r2SCAN+rVV10 gives the reaction Ti(NMe2)4 → Ti(NMe2)3* + NMe2* (dissociative adsorption) on clean Re(0001) (1.05 nm² cell) a Bader charge on the reacting Re atom in the transition state of -0.09 e, a Bader charge on the reacting Ti atom in the transition state of 1.85 e and a Bader charge on the reacting N atom in the transition state of -1.17 e.